Crystal; Theory; Remark; Result
a-In18.6Zn14.9Sn7.9O58.6; DFT-r2SCAN; a learned potential made the glass; low-frequency dielectric constant 14.3
amorphous B76H24 at 2.136 g/cm³; r2SCAN+rVV10; a learned potential made the glass; "E-modulus 271 GPa; average atomic coordination 6.17; bond length averaged over all bonds 1.767 angstrom; formation energy per atom 0.131 eV/atom; calculated pressure 10 GPa"
amorphous Si67Ta33 oxide; a learned potential; -; "mass per unit volume 3.765 g/cm^3; atom density 63.36 atoms/nm³; ⟨CN_cation⟩ 4.378"
amorphous Si71Ge21Mg8 oxide; DFT-r2SCAN; a learned potential made the glass; low-frequency dielectric constant 4.64
a-Hf17Zr10Al7.6O65.4; r2SCAN+rVV10; a learned potential made the glass; "density (d) 7.200 g/cm^3; E-modulus 146 GPa; ⟨CN_cation⟩ 6.11; bond length averaged over all bonds 2.067 angstrom; formation energy per atom -3.60 eV/atom"
a-Zr27.6Al6.9O65.5; r2SCAN+rVV10; a learned potential made the glass; "density (d) 5.179 g/cm^3; E-modulus 148 GPa; ⟨CN_cation⟩ 6.14; bond length averaged over all bonds 2.086 angstrom; formation energy per atom -3.58 eV/atom"
a-Ta18.5Ti8.5Hf3.3O69.7; r2SCAN with HSE06's shift; a learned potential made the glass; "calculated Tauc gap 4.37 eV; n (λ = 633 nm) 2.157"
amorphous germanium-tellurium-sulfur (40 at.% Ge, 27 at.% Te and 33 at.% S); r2SCAN with HSE06's shift; a learned potential made the glass; n (λ = 1550 nm) 3.158
a-As2TeSe2; r2SCAN+rVV10; a learned potential made the glass; "density (d) 4.788 g/cm^3; E-modulus 16.6 GPa; average atomic coordination 2.42; bond length averaged over all bonds 2.508 angstrom; formation energy per atom 0.0194 eV/atom"
amorphous As50Te42Se8; r2SCAN with HSE06's shift; a learned potential made the glass; n (λ = 1550 nm) 4.249
amorphous Zr90La10 oxynitride with 39% N; r2SCAN+rVV10; a learned potential made the glass; "density (d) 5.605 g/cm^3; E-modulus 134 GPa; ⟨CN_cation⟩ 5.99; bond length averaged over all bonds 2.191 angstrom; formation energy per atom -2.85 eV/atom"
a-SiN:H (56 at.% Si, 13 at.% N and 31 at.% H, mass density 2.014 g cm⁻³); DFT-r2SCAN; a learned potential made the glass; low-frequency dielectric constant 9.96
a-Si20B6Al4.9Ti4.2O64.9; DFT-r2SCAN; a learned potential made the glass; low-frequency dielectric constant 4.59
a-Si28.6Y7.3Ca4.9O31.4N27.8; r2SCAN with HSE06's shift; a learned potential made the glass; "calculated Tauc gap 4.80 eV; n (λ = 633 nm) 1.879"
a-Hf30.3Si5.4O50.2N14.1; DFT-r2SCAN; a learned potential made the glass; low-frequency dielectric constant 18.8
36.2Al2O3-55.1SiO2-8.7La2O3 glass (mol%); a learned potential; -; "mass per unit volume 3.102 g/cm^3; atom density 74.03 atoms/nm³; ⟨CN_cation⟩ 4.531"